DFT results

Formula	Symmetry	System	Functional	Remark	Result	experiment
betaII-lithium manganese orthosilicate	-	for T = 600 K	r²SCAN+U	-	phonon frequency below which 50% of the heat is carried 71 cm⁻¹; phonon frequency below which 90% of the heat is carried 204 cm⁻¹	-
Sr2NiTeO6	Fm-3m	-	r²SCAN+U	has imaginary modes	most imaginary phonon frequency -132 cm⁻¹; max. phonon frequency 795 cm⁻¹	-
barium hexafluoronickelate(IV) (BaNiF₆)	R3̄m, #166	-	r²SCAN+U	-	bulk modulus 59 GPa	-
InSb₃S₆	P2₁/m, #11	holes	r²SCAN + spin-orbit coupling	The undoped crystal's own electrons and holes change the coefficient by 10 μV/K or more up to 10¹⁸ per cm³ at 900 K, and the second set's often at heavier doping and lower temperature too. Those values hang on the gap, and on giving electrons and holes the same relaxation time. r2SCAN usually makes a gap too narrow. HSE06 gives these bands a gap of 1.72 eV	(PF/τ)_max (300 K) 11 ×10¹⁰ W/(m K² s); (PF/τ)_max (600 K) 20 ×10¹⁰ W/(m K² s); (PF/τ)_max (900 K) 27 ×10¹⁰ W/(m K² s)	-
PrAlH₆	R3̄m, #166	holes	r²SCAN + spin-orbit coupling	-	Seebeck coefficient S at T = 900 K and doping concentration 1e+18 cm⁻³ 759 μV K⁻¹; Seebeck coefficient S at T = 900 K and doping concentration 1e+19 cm⁻³ 561 μV K⁻¹; Seebeck coefficient S at T = 900 K and doping concentration 1e+20 cm⁻³ 365 μV K⁻¹; Seebeck coefficient S at T = 900 K and doping concentration 1e+21 cm⁻³ 189 μV K⁻¹	-
wurtz-kesterite Ag₂FeSiS₄	-	-	DFT (r2SCAN)	-	isochoric specific heat capacity (298 K) 0.414 J/g·K	-
Ca2PtGaO6	P21/c	-	DFT (r2SCAN)	without LO-TO splitting	highest Γ-point phonon frequency 711 cm⁻¹	-
La₆Al₂GeS₁₄	P3, #143	-	DFT (r2SCAN)	-	clamped-ion dielectric permittivity ε(∞) 6.27; ionic dielectric constant 10.4; refractive index n 2.50; linear birefringence 0.045; sub-gap reflectivity R 0.184; electronic polarizability α_e 82.8 Å³ per formula unit	-
Ga3AlP4	P-43m	electrons	r²SCAN + spin-orbit coupling	-	(PF/τ)_max (600 K, abs(S) ≥ 100 μV/K) 49 ×10¹⁰ W/(m K² s)	-
YBiTe3	R3m	-	r²SCAN+rVV10	without LO-TO splitting	highest Γ-point phonon frequency 183 cm⁻¹	-
SrBi₂O₄	C2/m, #12	-	r²SCAN+rVV10	-	mean vibrational wavenumber of the Sr sublattice 135 cm⁻¹; mean vibrational wavenumber of the Bi sublattice 115 cm⁻¹; mean vibrational wavenumber of the O sublattice 370 cm⁻¹	-
ScPdPt₂	P4/mmm, #123	-	PBEsol + spin-orbit coupling	-	temperature coefficient of resistance (TCR) at room temperature 0.35 % per K; electrical resistivity at 77 K 3.4 uOhm cm; resistivity of a 8 nm nanowire along the most favorable of the three axes at room temperature 28 uOhm cm; current-weighted electron mean free path at room temperature 7.2 nm; Drude lifetime τ_D at room temperature 14 fs; κ_e (Wiedemann–Franz, 300 K) 37 W m-1 K-1	-
ordered CrSe₀.₅S₁.₅	P3m1, #156	for T = 600 K	r²SCAN+rVV10	-	median velocity of phonons carrying heat along the best-conducting direction 2.9 km s⁻¹; median relaxation time τ of the heat carriers in the direction of maximum thermal conductivity 9.1 ps	-
La₂ZnPtO₆	P2₁/c, #14	holes	r²SCAN + spin-orbit coupling	-	(PF/τ)_max (300 K) 5.1 ×10¹⁰ W/(m K² s); (PF/τ)_max (600 K) 8.1 ×10¹⁰ W/(m K² s); (PF/τ)_max (900 K) 7.9 ×10¹⁰ W/(m K² s)	-
Ca₂ZrSi₄O₁₂	P2₁/m, #11	-	DFT (r2SCAN)	-	clamped-ion dielectric permittivity ε(∞) 2.80; ionic dielectric constant 6.97; refractive index n 1.67; linear birefringence 0.011; sub-gap reflectivity R 0.063; electronic polarizability α_e 22.9 Å³ per formula unit	Ca2ZrSi4O12 (phase not stated): refractive index = 1.653 (at 589 nm, least principal value)
tetragonal ruthenium sesquisilicide	P4̄c2, #116	-	DFT (r2SCAN)	signs depend on the cell's orientation	piezoelectric stress coefficient e15 0.99 C/m2; piezoelectric stress coefficient e31 3.83 C/m2	-
SrCa₂Te₃	Immm, #71	-	hybrid DFT (HSE06)	-	clamped-ion dielectric permittivity ε(∞) 5.60; refractive index n 2.37; linear birefringence 0.001; sub-gap reflectivity R 0.165; electronic polarizability α_e 29.2 Å³ per formula unit	-
Ag₂SiTe₂Se	Cmc2₁, #36	mobile electrons	r²SCAN + spin-orbit coupling	The undoped crystal's own electrons and holes change the coefficient by 10 μV/K or more up to 10¹⁸ per cm³ at 900 K, and the second set's often at heavier doping and lower temperature too. Those values hang on the gap, and on giving electrons and holes the same relaxation time. r2SCAN usually makes a gap too narrow. HSE06 gives these bands a gap of 1.03 eV	(PF/τ)_max (300 K, abs(S) ≥ 100 μV/K) 1.6 ×10¹⁰ W/(m K² s)	-
chromium gallium carbide (Cr₂GaC)	P6₃/mmc, #194	-	DFT (r2SCAN)	-	mean vibrational wavenumber of the Cr sublattice 257 cm⁻¹; mean vibrational wavenumber of the Ga sublattice 143 cm⁻¹; mean vibrational wavenumber of the C sublattice 618 cm⁻¹	-
MgBeSe₂	Cm, #8	-	hybrid DFT (HSE06)	-	clamped-ion dielectric permittivity ε(∞) 4.94; refractive index n 2.22; linear birefringence 0.011; sub-gap reflectivity R 0.144; electronic polarizability α_e 11.6 Å³ per formula unit	-
α-mercury(II) iodide	-	holes	HSE06 + spin-orbit coupling	-	Seebeck coefficient S at room temperature and doping concentration 1e+18 cm⁻³ 410 μV K⁻¹; Seebeck coefficient S at room temperature and doping concentration 1e+19 cm⁻³ 224 μV K⁻¹; Seebeck coefficient S at room temperature and doping concentration 1e+20 cm⁻³ 100 μV K⁻¹; Seebeck coefficient S at room temperature and doping concentration 1e+21 cm⁻³ 52 μV K⁻¹	-
NaBaBO₃	C2/m, #12	-	DFT (r2SCAN)	-	rms displacement of B along the a axis at 298 K 0.080 Å; root mean square displacement (RMSD) of B along the crystallographic b axis at 298 K 0.086 Å; square root of the c-axis mean-square displacement (MSD) of B at 298 K 0.091 Å; rms displacement of O along the a axis at 298 K 0.090 Å; root mean square displacement (RMSD) of O along the crystallographic b axis at 298 K 0.093 Å; square root of the c-axis mean-square displacement (MSD) of O at 298 K 0.142 Å	-
SrCaZr₂O₆	Cmmm, #65	holes	HSE06 + spin-orbit coupling	-	Seebeck coefficient S at room temperature and doping concentration 1e+18 cm⁻³ 605 μV K⁻¹; Seebeck coefficient S at room temperature and doping concentration 1e+19 cm⁻³ 409 μV K⁻¹; Seebeck coefficient S at room temperature and doping concentration 1e+20 cm⁻³ 227 μV K⁻¹; Seebeck coefficient S at room temperature and doping concentration 1e+21 cm⁻³ 99 μV K⁻¹	-
NbRhGe	F-43m	-	HSE06 + spin-orbit coupling	-	ratio of electrical conductivity to relaxation time at 900 K without doping 0.0051 ×10¹⁸ per Ω m s	-